Computed values

h-YInO3, W incorporated on the Y sublattice (site 2 of 2), 1/6 substitution by r²SCAN (remark: doubtful) → net spin moment of the cell 2.861 μB, largest spin moment on one atom 1.683 μB
Pt2AuGa2 (P4/mbm), (100) surface, 14.8 Å film by DFT-LDA → density of states within about 0.2 eV of the Fermi level 0.262 states/eV per atom
NbVP (P31m), neutral antisite Nb on the vanadium sublattice, 27-atom simulation cell, with respect to the elemental phases by HSE (remark: doubtful: it includes the strain energy of another functional's geometry) → formation energy 0.55 eV
CoNi2Cu (R-3m) by EAM (force field) (remark: without LO-TO splitting) → highest zone-center phonon frequency 312 cm-1
double perovskite Ca2NiWO6, S incorporated on the O sublattice (site 3 of 3), 1/24 substitution by WC → net spin moment of the cell 8 μB, largest spin moment on one atom 1.557 μB
In2GaPSb2(100) slab (I-4m2), t_film = 6.6 Å by HSE → electron affinity 4.35 eV
Ga5NPAs3 (Cm), neutral H at an interstitial site, 30-atom simulation cell, with respect to the elemental phases by r²SCAN → formation energy -0.14 eV
Ca3InN3(001) slab (Cmcm), t_film = 7.5 Å by HSE → surface energy 0.62 J/m2
CdZn4O5(100) slab (I-4), t_film = 14.7 Å by optPBE-vdW (remark: doubtful: it includes the strain energy of another functional's geometry) → surface energy 1.47 J/m2
YIrPtSi2(100) slab (P4/nmm), t_film = 8.2 Å by HSE → density of states within about 0.2 eV of the Fermi level 0.415 states/eV per atom
MoPt2Cu (P4/mmm) by EAM (force field) → bulk modulus 195 GPa
ScGa11Ge6O30 (P1) by GGA-PBEsol (remark: doubtful: the cell isn't fully relaxed) → longitudinal speed of sound in a polycrystal 6.758 km/s, transverse speed of sound in a polycrystal 3.392 km/s, elastic Debye temperature 506.0 K
La2Zn3Al6(10-10) slab (P-62m), t_film = 20.1 Å by HSE → work function 3.70 eV
Ti2IrRh(001) slab (Cmcm), t_film = 8.5 Å by BEEF-vdW → density of states within about 0.2 eV of the Fermi level 0.908 states/eV per atom
TaNiGe (Pnma), (010) surface, 5.6 Å film by r²SCAN → surface energy 2.48 J/m2
HfNb2Sn (P21/m) by GGA-PBEsol → elastic Debye temperature 224.2 K
LiMgRh2Zn2 (P1) by r²SCAN+SOC (remark: doubtful: it includes the strain energy of another functional's geometry) → energy of mixing from MgRhZn and LiRhZn in the Amm2 structure 2.305 meV/atom
spinel ZnGa2O4 (Fd-3m), Sc substituting for Ga, 1 in 8 by DFT-LDA (remark: doubtful: it includes the strain energy of another functional's geometry) → substitution energy -3.56 eV
rhombohedral LaAlO3 (R-3c), Pd substituting for Al, 1 in 8 by r²SCAN → substitution energy 8.77 eV
Pd2AuSi4 (R-3m) by GGA-PBEsol → bulk modulus 144 GPa
Ni3Sn2Sb2 (P1), neutral Ni vacancy (next to 2 Ni, 3 Sb and 3 Sn), 35-atom cell, from the pure elements by MACE-MPA-0 (machine-learned potential) → formation energy 0.70 eV
RbHS(010) slab (P21/m), t_film = 20.2 Å by HSE → calculated smallest direct gap 3.953 eV
CoNi2, (0001)-oriented film, approximately 12 Å thick, {111} in cubic notation, with copper replacing the outermost nickel by MVS → density of states within about 0.2 eV of the Fermi level 1.001 states/eV per atom, spin polarisation near the Fermi level -72.63 %, largest spin moment on one atom 1.880 μB
CoAgAl2 (Fm-3m), neutral antisite Al on the Ag sublattice, calculated in a cell of 32 atoms by r²SCAN → mean outward shift of the defect site's first shell of neighbours 0.009 Å, largest shift of a host atom 0.084 Å